Within r²SCAN+rVV10, SrN2 [I4/mmm] is found to have a highest magnetic moment on any atom of 0.26 Bohr magnetons, a μ0M of 0.00 T, a spin polarization ratio at the Fermi energy (absolute value) of 0.00 % and a lowest energy among non-FM spin configurations, referenced to FM of -60 meV per magnetic atom.

Bi12MoSb11Te36 [P1] was studied in r²SCAN+rVV10 (remark: the magnetic order is undecided), where its highest magnetic moment on any atom equals 2.19 Bohr magnetons, its μ0M equals 0.02 T and its lowest energy among non-FM spin configurations, referenced to FM equals -1 meV per magnetic atom.

Within r²SCAN+U, Tm2V2O7 [P21] (remark: 4f moments left out; the magnetic order is undecided) is found to have a highest magnetic moment on any atom of 0.79 Bohr magnetons, a μ0M of 0.10 T and a lowest energy among non-FM spin configurations, referenced to FM of -9 meV per magnetic atom.

Ag2Pd2O7 [Fd-3m] was studied in r2SCAN meta-GGA, where its highest magnetic moment on any atom equals 0.15 Bohr magnetons, its μ0M equals 0.11 T, its spin polarization ratio at the Fermi energy (absolute value) equals 36 % and its lowest energy among non-FM spin configurations, referenced to FM equals 4 meV per magnetic atom.

GdBi31O16Se31S [P4mm] was studied in r²SCAN+rVV10 (remark: the magnetic order is undecided), where its highest magnetic moment on any atom equals 6.95 Bohr magnetons, its μ0M equals 0.04 T and its lowest energy among non-FM spin configurations, referenced to FM equals 0.0 meV per magnetic atom.

Ca4Y2InO4 [I4/mmm] was studied in r2SCAN meta-GGA, where its highest magnetic moment on any atom equals 0.25 Bohr magnetons, its μ0M equals 0.00 T, its spin polarization ratio at the Fermi energy (absolute value) equals 0.00 % and its lowest energy among non-FM spin configurations, referenced to FM equals -38 meV per magnetic atom.

FeTiN2 [Pnma] was studied in r2SCAN meta-GGA, where its highest magnetic moment on any atom equals 3.12 Bohr magnetons, its μ0M equals 0.00 T, its spin polarization ratio at the Fermi energy (absolute value) equals 0.00 % and its lowest energy among non-FM spin configurations, referenced to FM equals -59 meV per magnetic atom.

Within r²SCAN+U+rVV10, CrCl2F [Immm] is found to have a highest magnetic moment on any atom of 2.41 Bohr magnetons, a μ0M of 0.00 T and a lowest energy among non-FM spin configurations, referenced to FM of -21 meV per magnetic atom.

Ru2TaSi [Fm-3m] was studied in r2SCAN meta-GGA (remark: the magnetic order is undecided), where its highest magnetic moment on any atom equals 0.43 Bohr magnetons, its μ0M equals 0.18 T, its spin polarization ratio at the Fermi energy (absolute value) equals 85 % and its lowest energy among non-FM spin configurations, referenced to FM equals 0.0 meV per magnetic atom.

Ag16Cd7Mn2Sn7Te24S6I2 [Cm] was studied in r2SCAN meta-GGA, where its highest magnetic moment on any atom equals 4.39 Bohr magnetons, its μ0M equals 0.00 T and its lowest energy among non-FM spin configurations, referenced to FM equals -1 meV per magnetic atom.

Within HSE06 hybrid DFT, Mn2Ti3O8 [P4332] is found to have a highest magnetic moment on any atom of 4.06 Bohr magnetons, a μ0M of 0.00 T and a lowest energy among non-FM spin configurations, referenced to FM of -10 meV per magnetic atom.

RbTcO3 [Pm-3m] was studied in r²SCAN+rVV10, where its highest magnetic moment on any atom equals 0.72 Bohr magnetons, its μ0M equals 0.00 T, its spin polarization ratio at the Fermi energy (absolute value) equals 0.00 % and its lowest energy among non-FM spin configurations, referenced to FM equals -34 meV per magnetic atom.